DFT results

formula, symmetry, functional, remark, ordering temperature from exchange parameters fitted to different magnetic orderings [K]
MnNBr, Pmmn, "r²SCAN+rVV10 fit to orders, Monte Carlo", -, 199
GdBrF, P63mc, "r²SCAN+rVV10 fit to orders, Monte Carlo", -, 253
VSI, Pnma, "r²SCAN+rVV10 fit to orders, Monte Carlo", from a model that lacks a coupling along its rows, 306
ordered CrSeI0.5Br0.5, Pmm2, "r²SCAN+rVV10 fit to orders, Monte Carlo", from a model that lacks a coupling along its rows, 209
GdBrCl, R3m, "r²SCAN+rVV10 fit to orders, Monte Carlo", -, 332